ScTiSb (No. 129) / r2SCAN+rVV10 / mass density: 5.72 g/cm3 / energy above the convex hull of competing phases: -25 meV atom⁻¹ / E<sub>coh</sub>: 4.81 eV atom⁻¹ / density of states at the Fermi level: 0.73 per eV per atom